DFT results

1. tetragonal RuIrW2 in I4/mmm, No. 139: HSE06 enthalpy of formation -0.15 eV atom⁻¹
2. cubic Cu4AuHf in F-43m, No. 216, biaxial ε_∥ = +1%, (001) plane: HSE06 calculated bandgap 0.00 eV
3. hexagonal FeGe in P6/mmm: r2SCAN+rVV10 enthalpy of formation -0.01 eV atom⁻¹
4. monoclinic In2Ge2ScGaTe6 in C2, No. 5: r2SCAN lowest optical phonon frequency at Γ (imaginary shown as negative) -74.01 cm-1